Simulation summary

3C-SiC [F-43m] by PBEsol → energy relative to the R3m phase 1.12 meV atom⁻¹